| compound | system | theory | remark | mean distance between bonded manganese and carbon atoms [Å] | mean distance between bonded manganese and nitrogen atoms [Å] | shortest intermolecular O···C distance [Å] | closest intermolecular O···O contact [Å] | shortest intermolecular O···N distance [Å] | shortest intermolecular Mn···O distance [Å] |
|---|---|---|---|---|---|---|---|---|---|
| bulk solid Mn(CO)4(NO) | 2 formula units per primitive cell of the C2/c molecular crystal | rev-vdW-DF2 | the crystal's bond lengths may be wrong, to judge by measurements | 1.837 | 1.686 | 3.13 | 3.04 | 3.35 | 3.72 |